Calculated properties

HfSi2 in Cmcm, free-standing [100] NW (diameter 1.3 nm), 30 atoms per repeat, as Hf10Si20, 300 K, current along the wire; PBEsol + non-self-consistent spin-orbit coupling on rescaled r²SCAN geometries (remark: not checked against measurements; partly reconstructed from the ideal cut); ballistic conductance (Fermi level shifted by -0.2 eV): 3.58 G₀; ballistic conductance (Fermi level shifted by -0.1 eV): 2.44 G₀; ballistic conductance (Fermi level shifted by +0.1 eV): 5.52 G₀; ballistic conductance (Fermi level shifted by +0.2 eV): 5.76 G₀
hydroxylated α-cristobalite SiO2(101) (single silanols, 4.9 OH/nm²), O atom (in C4H10BO2; bonded to B and C; one of 2 alike) of the adsorbed product of the step O-H* + B(OEt)3 → O-B(OEt)2* + EtOH, coverage 0.61 per nm²; r²SCAN on r²SCAN+rVV10 geometries (remark: the product may have lower forms); Bader charge of O (ground state): -1.37 e; Bader charge of O (with the core hole, counting its charge): -0.77 e; adsorbate's gain of Bader electrons with the core hole (which overstates the charge transfer): 0.11; range of the initial-state O 1s shifts over the like atoms (highest less lowest): 0.29 eV
arsenic adatom on a free-standing trigonal-prismatic (2H) WS2 monolayer; HSE06 hybrid DFT (remark: not checked against measurements); formation energy when neutral (from solid As): 2.71 eV
ZrF3-OZr(OH)3 cluster model of ZrO2 at the second transition state of Zr–O cleavage by HF(aq) with H3O⁺(aq), 3 further explicit waters, etchant at 1 mol/L, its parts already together, a path on which the metal first binds the new group; at this point: Zr-O breaks; B3LYP-D4/C-PCM; Zr-O distance (bond to the leaving group): 3.065 Å; magnitude of the imaginary frequency: 71 cm-1
amorphous Ga-Zn oxide (Ga:Zn = 2:1), O atom (bonded to 2 Ga and 1 Zn; 2.90 Å from the defect) at interstitial H (charge +1; as a hydroxyl; nearest metals Ga at 2.4 Å, Ga at 2.5 Å, Zn at 2.5 Å, Ga at 2.6 Å and Ga at 3.4 Å); r2SCAN meta-GGA (remark: not checked against measurements; a learned potential made the glass; includes a lasting rearrangement of the glass; without the cell's charged background, about 0.2 eV higher per unit of positive charge; with the core hole its sign may differ); initial-state O 1s binding-energy shift (relative to its element's mean in the defect-free film): 0.14 eV; initial-state O 1s binding-energy shift (relative to the same atom without the defect): -0.36 eV
intermediate in the gas-phase ligand metathesis NiCl2 + AlH(CH3)2 → NiHCl + Al(CH3)2Cl, triplet, with both the old and the new bonds; ωB97X-D3(BJ); entropy at 298 K and 1 bar relative to the separated reactants: -142.9 J/(mol K); Ni-Al distance (additional bond between the two reactants): 2.69 Å; Ni-Al Mayer bond order (additional bond between the two reactants): 0.25; total Hirshfeld charge on the first reactant's atoms: -0.01 e; net spin population on the first reactant's atoms: 1.88
amorphous indium gallium oxide with an atomic In:Ga ratio of 3:1, O atom (neighbours Ga at 1.87 Å (which has 4 O), In at 2.19 Å (6 O), In at 2.33 Å (6 O), In at 2.46 Å (7 O)), defect-free, quenched sample 7, 1 eV broadening, energy scale calibrated to ZnO's measured peak; LAK with a full core hole on r²SCAN geometries (remark: such values missed their lab check; a learned potential made the glass); onset of the O K-edge absorption (where the cross-section reaches 0.25 Mb): 532.01 eV; centroid of the O K-edge absorption (over 528 to 548 eV): 538.16 eV; peak energy of the O K-edge absorption (1st of 2 peaks): 533.8 eV; peak energy of the O K-edge absorption (2nd of 2 peaks): 538.6 eV
gas-phase protolysis Ru(acac)2(CO)2 + N2H4 → Ru(NH2NH)(acac)(CO)2 + Hacac, Hacac: acetylacetone (enol), acac: acetylacetonate; PW6B95-D3(BJ)//ωB97X-D3(BJ) (remark: the same calculation in ωB97M-V missed its lab check on activation energies); activation enthalpy at 298 K (from separated reactants, singlet path): 84.4 kJ/mol
low-density amorphous structure of InGaZnO4 at 4.75 grams per cubic centimetre, Zn atom (bonded to 4 O; 2.86 Å from the defect) at an O vacancy holding two H (charge 0; as two H on metals; the missing O was bonded to 1 In and 3 Zn; nearest metals Zn at 1.8 Å, In at 1.9 Å, Zn at 2.0 Å, Zn at 3.2 Å and Zn at 3.2 Å); HSE06 on r²SCAN geometries (remark: such values missed their lab check; a learned potential made the glass; includes a lasting rearrangement of the glass; the sign means little, as η is near 1); quadrupole coupling C_Q of ⁶⁷Zn: -23.1 MHz
the reaction AlCl3* → AlCl2* + Cl* on Al/Co-terminated CoAl(110) precovered with 17.6 Co per nm², 0.91 nm² cell; harmonic transition-state theory on optB88-vdW//rev-vdW-DF2 (remark: the same calculation in rev-vdW-DF2 missed its lab check on clean surfaces' barriers; no saddle was found on the path; may be too fast, as any rise to the separated fragments isn't counted; further bonds break past the saddle); log10 of the reaction probability per collision from the gas (300 °C): 0.0
perovskite SrZrO3 with 2 N for O and 1 O vacancy in 8 formula units, lowest arrangement found, stress-free, space group P1, pseudocubic axes a ≤ b ≤ c; DFT (PBEsol) (remark: the same calculation in PBEsol on the r2SCAN+rVV10 structure missed its lab check); optical permittivity along a: 4.74; optical permittivity along b: 4.92; optical permittivity along c: 5.02
gaseous BCl3(PH3), name: trichloro(phosphine)boron; binary-encounter-Bethe (BEB) theory on G0W0 levels//ωB97X-D3(BJ) (remark: this method missed its lab check); peak total electron-impact ionization cross section: 17.3 Å²
uncoated θ-TaN(0001) whose outermost layer is Ta, ordered monolayer of the amine C12H27N (R-NH2 → RNH2*, R = dodecyl), 3.84 molecules per nm², 2 per cell; rev-vdW-DF2 (remark: not checked against measurements); work function of the uncoated surface: 5.30 eV
hydroxylated monoclinic HfO2(-111), with 2.3 terminal OH and 2.3 bridging OH per nm², surface Hf atom (bonded to 6 O, and to Cl of the adsorbate; 1.5 Å below the adsorbate-free surface's top heavy atom; one of 2 alike) beside reacted WCl6 (split into Cl5W (on Hf and O) and Cl (on Hf)), coverage 0.76 per nm²; r²SCAN ΔSCF on r²SCAN+rVV10 geometries (remark: its lab check passed, but had no case like this; other products may be lower; less sure for a transition metal in a compound); core-level Hf 4f7/2 binding-energy shift (relative to the substrate's own line): 0.07 eV; initial-state part of the Hf 4f7/2 shift (relative to the substrate's own line): 0.02 eV; final-state (screening) part of the Hf 4f7/2 shift (relative to the substrate's own line): 0.05 eV
N vacancy with added H near the HfO2/GaN(0001) interface, 1.5 Å into the GaN from interface 1, the Ga face, (0001), of GaN against HfO2; HSE06 hybrid DFT (remark: one site in one model; the defect moves or rebonds away from this site; includes a wider rearrangement of the stack; the passivant doesn't stay bonded at the defect; its depth differs with its charge; not checked against measurements); binding energy (positive if bound) relative to interstitial H 5.1 Å into the GaN (Fermi level at the VBM of GaN): 1.41 eV; binding energy (positive if bound) relative to interstitial H 5.1 Å into the GaN (Fermi level at mid-gap of GaN): 1.41 eV
bare wurtzite ZnO(10-10), C atom (in C2H6Al; bonded to 3 H and Al, and to Zn of the surface) of the adsorbed product of the step AlMe3 → AlMe2* + Me*, coverage 0.75 per nm²; HSE06 ΔSCF on r²SCAN+rVV10 geometries (remark: its lab check passed, but had no case like this; the product may have lower forms); core-level C 1s binding energy (from the vacuum level of the adsorbate-free surface, calibrated to one measured line): 289.10 eV
SiH3N(CH3)2/C54-TiSi2(111) (Si termination, I precoverage 5.9 nm⁻²), 1.36 nm² cell; r²SCAN+rVV10//rev-vdW-DF2 (remark: the same calculation in rev-vdW-DF2 missed its lab check on clean surfaces; an adsorbed state may be short-lived; the layer has a lower arrangement that the search missed; it binds differently on the clean surface); change in adsorption energy from the clean surface (positive if weaker): 0.65 eV
Ti in P63/mmc, Zn(i) diffusion; r2SCAN meta-GGA (remark: not checked against measurements); solution energy at the highest saddle (against bulk Zn): 2.42 eV; energy of the true interstitial above the lowest form, where it takes a host atom's site: 0.42 eV
alpha-Al2O3 in R-3c, Zn on Al's site next to Zr on Al's site, charge -1, spin 1/2, about C1 symmetry, nucleus: Al with 6 O at 1.85 to 2.01 Å, 3.52 Å from the atom with the most spin; PBEsol on HSE06 geometries; quadrupole coupling eQVzz/h of ²⁷Al: -5.56 MHz; net spin on the atom (in its Voronoi cell): 0.005 electrons
Mg_2/β-Si3N4(10-10), NH2 density 4.5 nm⁻², NH density 4.5 nm⁻², lowest flat-lying form; r²SCAN+rVV10; shortest Mg-Mg distance within the cluster: 3.31 Å; shortest distance to a surface N atom: 2.22 Å; net Bader charge on the cluster: 0.25 e; net Hirshfeld spin moment on the cluster: 0.0 μB; adhesion energy against the free cluster frozen in this shape (positive if bound): 0.74 eV
Pb2ZrTiO6 in R3m, Pt on Zr's site; r2SCAN meta-GGA (remark: the spin is unsure); unpaired electrons (charge +3): 3; unpaired electrons (charge +2): 2; unpaired electrons (charge +1): 1; unpaired electrons (charge 0): 0.0; unpaired electrons (charge -4): 0.0; local moment on the Pt atom (charge +3, in its PAW sphere): 0.64 μB
a Si dangling bond (backed by three C) near the interface of SiO2 on 4H-SiC(11-20), 0.8 Å into the 4H-SiC from interface 1, total charge 0, reaction: Si-H + H2O → Si-OH + H2; HISS (remark: one path at one site in one model; the reactants have a lower arrangement; not checked against measurements); energy of the initial state relative to the neutral passivated site alone and H2O in the gas: -0.11 eV
ligand detachment step from Ru(C6H6)(chd)* to chd* + Ru(C6H6)* at the Ru(10-11) surface, chd: 1,3-cyclohexadiene; rev-vdW-DF2 (remark: this method puts whole depositions too far uphill; an adsorbate's ring lies on the surface, and has nearly left its metal); reaction energy (each species adsorbed separately): -3.07 eV
amorphous indium gallium zinc oxide with an atomic ratio of In:Ga:Zn = 2:1:3, In atom (bonded to 5 O; 2.33 Å from the defect) at an O vacancy (charge +2; the missing O was bonded to 2 In and 1 Zn; nearest metals Zn at 2.3 Å, In at 2.3 Å, In at 2.8 Å, In at 3.1 Å and In at 3.2 Å); r2SCAN meta-GGA (remark: not checked against measurements; a learned potential made the glass; without the cell's charged background, about 0.2 eV higher per unit of positive charge; with the core hole its sign may differ); initial-state In 1s binding-energy shift (relative to its element's mean in the defect-free film): -0.13 eV; initial-state In 1s binding-energy shift (relative to the same atom without the defect): 0.00 eV
monoclinic HfO2(001) on amorphous SiO2, O atom (bonded to 1 H at 0.96 Å and 3 Hf at 2.18 to 2.25 Å; bonded to the added H; 5.9 Å into the monoclinic HfO2 from the interface) at interstitial H (charge +1; 5.6 Å into the monoclinic HfO2 from the interface) in a stack; r²SCAN ΔSCF on HSE06 geometries (remark: atoms' shifts narrowly missed their lab check; one small model of the interface); core-level O 1s binding-energy shift (relative to the same atom without the defect): 2.55 eV
bare beta-Ga2O3(010), reaction H2 → H* + H* (dissociative adsorption), 1.37 nm² cell; HSE06-D3(BJ)//r²SCAN+rVV10 (remark: r2SCAN+rVV10 missed its lab check on barriers); activation barrier (from the adsorbed state): 0.06 eV; transition-state energy (relative to the separated reactants): -0.20 eV
GaS in P63/mmc, β-GaS-type structure, in tension along [0001], other stresses relaxed; optB88-vdW (remark: not checked against measurements); engineering tensile strain at the peak stress: 8.8 %
diamond (C), substitutional beryllium impurity adjacent to a lattice vacancy, in its lowest form at each charge; DD-r²SCAN; relaxation volume (charge 0): 0.5 Å³; slope of the formation energy with tensile biaxial strain in the (001) plane (charge 0): -24 meV/%; slope of the formation energy with tensile strain under uniaxial stress along [110] (charge 0, minimum over orientations): -95 meV/%; slope of the formation energy with tensile strain under uniaxial stress along [110] (charge 0, maximum over orientations): 71 meV/%
Ru2Al3 in I4/mmm, K on Al's site, the lowest of the inequivalent sites; PBEsol on r²SCAN geometries (remark: not checked against measurements); solution energy (against bulk K and bulk Al): 6.43 eV
CdF2(111), reaction Cd* + 2 F* + 2 Hacac(g) → Cd vacancy + Cd(acac)2(g) + 2 HF(g) at a top Cd atom (originally bonded to 7 F), 1.50 nm² cell; RPBE//r²SCAN+rVV10 (remark: r2SCAN+rVV10 missed its lab check on which materials etch); overall reaction energy per atom removed: 2.09 eV
Mo3Si in Pm-3n, gallium impurity atoms dissolved, rich limits set by the pure elements or spontaneous vacancies, ignoring other compounds; RPBE on r²SCAN geometries (remark: not checked against measurements); equilibrium activation energy of diffusion as an interstitial, from its most stable site (Mo-rich): 7.68 eV; equilibrium activation energy of diffusion as an interstitial, from its most stable site (Si-rich): 6.45 eV
aqueous cleavage of the Ge-O bond of Ge(GeH3)(OH)2-OGeH3 (a cluster model of germanium's native oxide) by acid hydrolysis with H3O⁺, 3 further explicit waters, etchant at 1 mol/L, associative path; ωB97M-V/C-PCM//B3LYP-D4 (remark: this method missed its lab check; probably too high, as the hydronium must stay beside the bond); Gibbs energy of the reactant complex relative to the separated reactants (25 °C): 17.4 kJ/mol; Gibbs energy of the first transition state relative to the separated reactants (Ge-O forms and H transfer, 25 °C): 39.7 kJ/mol; Gibbs energy of the intermediate relative to the separated reactants (adduct, 25 °C): 37.3 kJ/mol; Gibbs energy of the second transition state relative to the separated reactants (Ge-O breaks and H transfer, 25 °C): 43.8 kJ/mol; Gibbs energy of the product complex relative to the separated reactants (25 °C): 36.2 kJ/mol